Computed values

1. P6_3/mmc MoS2(0001)/P6_3mc PbI2(0001) [4H polytype] interface: r2SCAN+rVV10 work of separation W_sep 0.230 J m-2, shortest interatomic distance across the interface 3.58 Å, interfacial dipole 0.0750 eV
2. P63/mmc TaS2(0001) on Im-3m Ta(110): r2SCAN+rVV10 work of separation W_sep 2.93 J m-2, shortest interatomic distance across the interface 2.44 Å, contact potential difference Φ(TaS2) − Φ(Ta) 1.12 eV
3. In0.75Ga0.25As0.4375P0.5625/Al0.6875In0.3125As interface grown on InP(001): HSE06 + SOC conduction band offset ΔEc (positive if lower in In0.75Ga0.25As0.4375P0.5625) 0.647 eV, valence band offset ΔEv (positive if lower in Al0.6875In0.3125As) 0.0628 eV, computed bandgap of In0.75Ga0.25As0.4375P0.5625 0.999 eV, computed bandgap of Al0.6875In0.3125As 1.71 eV
4. D019 Ti3In: r2SCAN meta-GGA mean atomic volume 18 Å³/atom